Computed values

| Formula | Symmetry | Theory | Result |
|---|---|---|---|
| La2Mo2O9 | P1 | r²SCAN | Fröhlich electron-phonon coupling parameter for holes 9.28; effective LO phonon energy ħω_LO 50 meV |
| MoTe₂ | #187 | r²SCAN+rVV10 and r²SCAN | Fröhlich electron-phonon coupling parameter for holes 0.106; hole-polaron binding energy Eb 3.3 meV; polaron-renormalised hole mass 0.91 mₑ; effective LO phonon energy ħω_LO 31 meV |
| GeSe₄Sr₂ | #4 | r²SCAN+rVV10 and r²SCAN | Fröhlich electron-phonon coupling parameter for holes 2.50; hole-polaron binding energy Eb 54 meV; effective LO phonon energy ħω_LO 20 meV |
| Ag₃S₄V | #215 | r²SCAN+rVV10 and r²SCAN | Fröhlich electron-phonon coupling parameter for holes 0.250; hole-polaron binding energy Eb 9.5 meV; polaron-renormalised hole mass 0.78 mₑ; effective LO phonon energy ħω_LO 38 meV |
| Co₂GaNb₂Sb | #122 | r²SCAN | Fröhlich electron-phonon coupling parameter for holes 0.243; hole-polaron binding energy Eb 9.8 meV; polaron-renormalised hole mass 0.65 mₑ; effective LO phonon energy ħω_LO 40 meV |
| La₃O₃S | #148 | r²SCAN | Fröhlich electron-phonon coupling parameter for holes 2.51; hole-polaron binding energy Eb 129 meV; effective LO phonon energy ħω_LO 50 meV |
| GaNb₂Rh₂Sb | #122 | r²SCAN | Fröhlich electron-phonon coupling parameter for holes 0.193; hole-polaron binding energy Eb 6.4 meV; polaron-renormalised hole mass 0.46 mₑ; effective LO phonon energy ħω_LO 33 meV |
| AlNi₂SbZr₂ | #122 | r²SCAN | Fröhlich electron-phonon coupling parameter for holes 0.262; hole-polaron binding energy Eb 8.5 meV; effective LO phonon energy ħω_LO 32 meV |